{"formula": "Ca3SnSe4", "case": "(110) film, about 12 Å thick ({100} on the underlying cubic axes), with Cd for the outermost Ca", "xc": "DFT-r2SCAN", "ionization potential [eV]": 5.01}
{"formula": "In2Rh3Mg", "sg": "P-3m1", "xc": "DFT-PBEsol", "density of states within about 0.4 eV of the Fermi level [states/eV per atom]": 0.295}
{"formula": "GaPdLa2", "sg": "P4/mmm", "xc": "r2SCAN+SOC", "remark": "doubtful", "density of states within about 0.2 eV of the Fermi level [states/eV per atom]": 0.563}
{"formula": "Ru2Mo", "sg": "P6_3/mmc", "xc": "DFT (LDA)", "volume [Å³/atom]": 13.7}
{"formula": "AlFe3Si2", "sg": "P4/mmm", "xc": "DFT-PBEsol", "lattice constant a [Å]": 2.758, "lattice constant c [Å]": 8.323}
{"formula": "Cd4ZnS4Se", "sg": "R3m", "case": "(11-20) surface, 6.1 Å film", "xc": "DFT-PBEsol", "surface energy [J/m2]": 0.45}
{"formula": "Ti2TlC", "sg": "P63/mmc", "case": "B substituting for C, 1 in 8", "xc": "DFT-PBEsol", "density of states within about 0.4 eV of the Fermi level [states/eV per atom]": 0.403}
{"formula": "Cu2CoSc3", "sg": "Cmmm", "xc": "DFT-HSE06", "calculated band gap [eV]": 0.00}
{"formula": "CuBaAs", "sg": "P6_3/mmc", "case": "neutral barium monovacancy (VBa), 24-atom supercell", "xc": "DFT-PBEsol", "remark": "doubtful", "density of states within about 0.4 eV of the Fermi level [states/eV per atom]": 0.362}
{"formula": "(100)-oriented SnRhIrLaP surface", "sg": "P4/nmm", "case": "8.2 Å thick", "xc": "vdW-DF2", "density of states within about 0.2 eV of the Fermi level [states/eV per atom]": 0.661}
{"formula": "ordered CaMg0.5Zn1.5", "sg": "P6_3/mmc", "xc": "DFT-r2SCAN", "lattice constant a [Å]": 5.726, "lattice constant c [Å]": 9.106}
{"formula": "Sn3GeSi10", "sg": "Cm", "case": "neutral silicon monovacancy (VSi) (site 6 of 10), 42-atom supercell", "xc": "DFT-r2SCAN", "mean outward shift of the defect site's first shell of neighbours [Å]": -0.268, "largest shift of a host atom [Å]": 0.463}
{"formula": "Sn5Rh3Y2", "sg": "Cmc2_1", "case": "cadmium incorporated on the tin sublattice (CdSn) (site 2 of 5), 10% Cd substitution", "xc": "DFT-PBEsol", "density of states within about 0.4 eV of the Fermi level [states/eV per atom]": 0.500}
{"formula": "SnCoLa5", "sg": "P4/mmm", "case": "nickel incorporated on the cobalt sublattice (NiCo), site fraction 1/4", "xc": "DFT-HSE06", "density of states within about 0.4 eV of the Fermi level [states/eV per atom]": 0.919}
{"formula": "Pd2AuAg2In2", "sg": "C2/m", "case": "(110) surface, 11.3 Å film", "xc": "r2SCAN+D3(BJ)-ATM", "remark": "doubtful: it includes the strain energy of another functional's geometry", "surface energy [J/m2]": 1.29}
{"formula": "InPd4La2Si3", "sg": "P-4m2", "case": "neutral interstitial hydrogen (H(i)), 30-atom supercell, referenced to the pure elements", "xc": "DFT-r2SCAN", "formation energy [eV]": 0.22}